Mn3Nb6O11 (space group P-3m1), at 600 K; r²SCAN+U; lattice component of thermal conductivity (κl) 5.6 W m⁻¹ K⁻¹; monoisotopic lattice thermal conductivity 5.6 W m⁻¹ K⁻¹; lattice thermal conductivity including grain-boundary scattering (100 nm grains) 3.8 W m⁻¹ K⁻¹; thermal diffusivity due to phonons 1.8 mm²/s; constant-volume heat capacity 3.17 MJ/(m³ K); anharmonic phonon linewidth as a percentage of phonon frequency (weighted by heat capacity) 2.6
BaMg2V2O8 (space group R-3, No. 148), at 600 K; r²SCAN; lattice component of thermal conductivity (κl) 2.0 W m⁻¹ K⁻¹; monoisotopic lattice thermal conductivity 2.0 W m⁻¹ K⁻¹; lattice thermal conductivity including grain-boundary scattering (100 nm grains) 1.9 W m⁻¹ K⁻¹; thermal diffusivity due to phonons 0.69 mm²/s; constant-volume heat capacity 2.94 MJ/(m³ K); anharmonic phonon linewidth as a percentage of phonon frequency (weighted by heat capacity) 4.7
NiGaO3 (space group P-1, No. 2), at 300 K; r²SCAN+U; a-axis phonon thermal conductivity κph 14 W m⁻¹ K⁻¹; κ_lat (b axis) 14 W m⁻¹ K⁻¹; lattice thermal conductivity along the c axis 15 W m⁻¹ K⁻¹
Ag2Cr2SnS6 (space group C2/m, No. 12), at 300 K; r²SCAN; lattice component of thermal conductivity (κl) 5.8 W m⁻¹ K⁻¹; monoisotopic lattice thermal conductivity 5.9 W m⁻¹ K⁻¹; lattice thermal conductivity including grain-boundary scattering (100 nm grains) 3.5 W m⁻¹ K⁻¹; thermal diffusivity due to phonons 3.5 mm²/s; constant-volume heat capacity 1.66 MJ/(m³ K); anharmonic phonon linewidth as a percentage of phonon frequency (weighted by heat capacity) 3.2
TbB3O6 (space group Pbcn), at 600 K; r²SCAN; a-axis phonon thermal conductivity κph 2.1 W m⁻¹ K⁻¹; κ_lat (b axis) 2.4 W m⁻¹ K⁻¹; lattice thermal conductivity along the c axis 6.0 W m⁻¹ K⁻¹
GaTaO4 (space group Cmmm, No. 65), at 600 K; r²SCAN; a-axis phonon thermal conductivity κph 6.7 W m⁻¹ K⁻¹; κ_lat (b axis) 3.5 W m⁻¹ K⁻¹; lattice thermal conductivity along the c axis 11 W m⁻¹ K⁻¹
δ-NbNi3, at 600 K; r²SCAN (remark: metallic, and in good metals electrons carry most of the heat; by r2SCAN, their part is 30 W/(m K) at 300 K; the lattice part leaves out scattering by electrons, so may be too high); a-axis phonon thermal conductivity κph 6.8 W m⁻¹ K⁻¹; κ_lat (b axis) 7.8 W m⁻¹ K⁻¹; lattice thermal conductivity along the c axis 6.0 W m⁻¹ K⁻¹
LaY3O6 (space group Ia-3, No. 206), at 300 K; r²SCAN; lattice component of thermal conductivity (κl) 7.1 W m⁻¹ K⁻¹; monoisotopic lattice thermal conductivity 7.1 W m⁻¹ K⁻¹; lattice thermal conductivity including grain-boundary scattering (100 nm grains) 3.9 W m⁻¹ K⁻¹; thermal diffusivity due to phonons 3.3 mm²/s; constant-volume heat capacity 2.17 MJ/(m³ K); anharmonic phonon linewidth as a percentage of phonon frequency (weighted by heat capacity) 1.7
Zn2Sn3O8 (space group C2/m, No. 12), at 300 K; r²SCAN; a-axis phonon thermal conductivity κph 12 W m⁻¹ K⁻¹; κ_lat (b axis) 22 W m⁻¹ K⁻¹; lattice thermal conductivity along the c axis 24 W m⁻¹ K⁻¹
Ca2AlCrO5 (space group Ima2, No. 46), at 600 K; r²SCAN+U; lattice component of thermal conductivity (κl) 2.9 W m⁻¹ K⁻¹; monoisotopic lattice thermal conductivity 2.9 W m⁻¹ K⁻¹; lattice thermal conductivity including grain-boundary scattering (100 nm grains) 2.6 W m⁻¹ K⁻¹; thermal diffusivity due to phonons 0.89 mm²/s; constant-volume heat capacity 3.23 MJ/(m³ K); anharmonic phonon linewidth as a percentage of phonon frequency (weighted by heat capacity) 4.7
ilmenite-type MgSnO3 (space group R-3, No. 148), at 600 K; r²SCAN; a-axis phonon thermal conductivity κph 6.3 W m⁻¹ K⁻¹; κ_lat (b axis) 6.3 W m⁻¹ K⁻¹; lattice thermal conductivity along the c axis 5.9 W m⁻¹ K⁻¹
Y3MnO6 (space group Cmc21, No. 36), at 600 K; r²SCAN+U; a-axis phonon thermal conductivity κph 2.0 W m⁻¹ K⁻¹; κ_lat (b axis) 1.8 W m⁻¹ K⁻¹; lattice thermal conductivity along the c axis 2.6 W m⁻¹ K⁻¹